S/Al(111) (single adatom) by r2SCAN+rVV10 → shortest distance to an Al atom at the most stable adsorption site 2.34 Å, height above the topmost atom of the clean surface at the most stable adsorption site 1.60 Å, Hirshfeld spin moment (absolute value) of the adsorbed atom at its global-minimum adsorption site 0.00 μ_B, E(hcp) − E(fcc) 0.331 eV